Simulation summary

Cs2PbBrI3 [Immm] by SCAN → computed band gap 2.08 eV
Mg2Zn4Se3Te3 [P3m1], on the lattice of Cd2Zn4Se3Te3 by OFR2 → computed band gap 0.85 eV
CuPt-ordered In0.5Ga0.5P [R3m], +3% equibiaxial strain in (10-10) by DFT-HSE06 → computed band gap 1.09 eV; vs experimental value: unstrained In0.5Ga0.5P (CuPt-ordered, R3m): band gap 1.85 eV (298 K, ordered alloy, smallest gap observed)
Pb3Sn2Se2Te3 [R3m], under uniaxial strain of -1.6% in the [1-100] direction by DFT-HSE06 → computed band gap 0.37 eV
ordered RuAl0.75In2.25 [P1], +1.2% equibiaxial strain in (001) by DFT-r2SCAN (remark: doubtful: the gap is so narrow that the bands may be crossed or inverted) → computed band gap 0.11 eV
zinc hexafluorozirconate [R-3], under uniaxial strain of -1.6% in the [0001] direction by DFT-HSE06 → computed band gap 8.75 eV
Sn2CaK2S4 [C2/m] by DFT-HSE06 → computed band gap 1.62 eV
BaMgS2O8 [R-3], -1.2% biaxial strain in the (10-10) plane by DFT-HSE06 → computed band gap 8.24 eV
TiSrP2O8 [C2/m] by HISS → computed band gap 5.17 eV; vs experimental value: TiSrP2O8 (phase not stated): optical gap 3.6 eV (UV absorption edge, UV-Vis absorption)
Zn2BeS2Se [I-4m2] by DFT-HSE06 → computed band gap 3.56 eV
ordered Ga0.5Al0.5Sb [P2/m] by DFT-HSE06 → computed band gap 0.43 eV
Au4YMg [F-43m] by HSE12s → computed band gap 0.00 eV